Calculated properties

| Compound | Theory | Result |
|---|---|---|
| I4/mcm W5Si3(100) on Im-3m W(100) | r2SCAN+rVV10 | work of separation 3.69 J/m²; shortest distance across 2.39 Å; contact potential 0.0867 eV |
| YOI/W<sub>0.5</sub>Mo<sub>0.5</sub>Te<sub>2</sub> van der Waals heterostructure | r2SCAN+rVV10 | binding energy 13.3 meV/Å²; spacing 3.88 Å; interface dipole -0.0783 eV |